cadmium manganese telluride CdMnTe2 in P-3m1, (11-20) surface plane, 6.4 Å thin film; GGA-PBE; density of states within about 0.2 eV of the Fermi level: 0.336 states/eV per atom; spin polarisation near the Fermi level: 33.62 %; largest spin moment on one atom: 4.286 μB